diamond cubic Si in Fd-3m, Se on Si's site next to interstitial Cl, charge +1, Cs symmetry by HSE06 at r²SCAN's lattice → length of the Cl–Si bond at the defect center in a supercell of 64 lattice sites with single-k-point sampling 2.061 Å